crystal & system & functional & remark & ¹⁷O C_Q [MHz] \\
\hline
amorphous In-Ga-O with In:Ga = 1:2 & O atom (bonded to 1 In and 2 Ga; 2.63 Å from the defect) at interstitial H (charge -1; as a hydroxyl; nearest metals Ga at 2.5 Å, Ga at 2.5 Å, Ga at 2.5 Å, Ga at 2.6 Å and In at 2.8 Å) & LAK on r²SCAN geometries & such values missed their lab check; a learned potential made the glass; metals trap two of the electrons, and in HSE06 such forms are almost never as stable as charge +1; includes a lasting rearrangement of the glass & 3.48 \\